compound & case & functional & remark & result \\
\hline
bismuth occupying Ge or Si lattice sites at the interface of germanium on (001)-oriented silicon & 1.69·10¹⁴ at./cm² & r2SCAN & - & ΔE vs. main interface site (Si site, Si interior) -0.02 eV; substitutional dopant energy in the sixth silicon atomic layer from the interface, referenced to the primary interface site -0.01 eV; solute energy relative to the main interface site (Si site, third atomic layer on the Si side) 0.00 eV; energy on the substitutional site in the first atomic layer of Si relative to the main interface site 0.01 eV; energy on the substitutional site in the first atomic layer of Ge relative to the main interface site 0.07 eV; E(Ge site, 2nd atomic layer of Ge) − E(main interface site) 0.02 eV \\
Co(0001) on ZrSiO4(101) (zircon structure) & - & r²SCAN+rVV10 with HSE06 band edges & - & electron injection barrier 3.01 eV \\
P63/mmc Nb4AlC3(0001) on P63/m Ba4Ta2O9(0001) & - & r²SCAN+rVV10 & - & shortest interatomic distance across the interface 3.05 Å; interface dipole potential step ΔV 1.31 eV \\
crystalline TaZr on amorphous HfO2 with 4.5 O/nm² between them & - & r2SCAN & a learned potential made the glass; this method failed its lab check & Φ$_{m}$,eff 3.637 eV \\
In$_{0.1875}$Al$_{0.25}$Ga$_{0.5625}$As/Al$_{0.375}$Ga$_{0.625}$As$_{0.625}$P$_{0.375}$ heterojunction, strained to GaAs (001) & - & HSE06 with spin–orbit coupling & - & CBO (second layer relative to the first layer) 0.184 eV; VBO (first layer relative to the second layer) 0.266 eV; theoretical E$_{g}$(first layer) 1.429 eV; theoretical E$_{g}$(second layer) 1.879 eV \\
Fm-3m Al(111) on Pnnm InS(101) & - & r²SCAN+rVV10 with HSE06 band edges & this method failed a lab check: a barrier's change between two metals on one substrate & electron injection barrier 0.65 eV; hole injection barrier 1.24 eV \\
c-BN(110) covered by YIn$_{3}$ & - & r2SCAN & - & interfacial energy 3.04 J/m2 \\
fcc Pd(100) contact on skutterudite IrAs$_{3}$(100) & - & r²SCAN+rVV10 with HSE06 band edges & this method failed a lab check: a barrier's change between two metals on one substrate & electron injection barrier 1.07 eV; hole injection barrier -0.34 eV \\
Ir2Si on Si(110), with segregated Mg & - & r2SCAN & - & interfacial energy -0.42 J/m2 \\
Ag(001) in contact with MnP-structured NiGe(111) & - & r²SCAN+rVV10 & - & interface separation energy 1.84 J/m2; work of adhesion (capped at twice the metal surface energy) 1.84 J/m2; wetting angle 65 deg; metal–substrate distance 1.97 Å \\
orthorhombic AlInN$_{2}$(010) [wurtzite (10-10)] grown on rhombohedral MoS$_{2}$(0001) & - & r²SCAN+rVV10 & - & work of separation per unit area 0.70 J/m2; shortest interatomic distance across the interface 2.76 Å; interface dipole potential step ΔV 0.19 eV \\
hexagonal TiB$_{2}$(10$\bar{1}$1) grown on tetragonal CdSnP$_{2}$(110) & - & r²SCAN+rVV10 & this method failed a lab check: work of separation & work of separation per unit area 1.97 J/m2 \\
TiAl(101) in contact with rhombohedral perovskite-structured LaAlO$_{3}$(10$\bar{1}$0) & - & r²SCAN+rVV10 & this method failed a lab check: a work of adhesion's change between two substrates & interface separation energy 1.54 J/m2; work of adhesion (capped at twice the metal surface energy) 1.54 J/m2; wetting angle 104 deg \\
hexagonal YB$_{2}$(10$\bar{1}$1) grown on hexagonal C(0001) & - & r²SCAN+rVV10 & - & work of separation per unit area 0.62 J/m2; shortest interatomic distance across the interface 1.79 Å; work function of the film minus that of the substrate -0.94 eV \\
Ge(111) covered by CuTe & - & r2SCAN & - & interfacial energy 0.18 J/m2 \\
Si(100) covered by Ca$_{5}$Ge$_{3}$ & - & r²SCAN with HSE06 band edges & - & electron injection barrier 0.65 eV; hole injection barrier 0.47 eV \\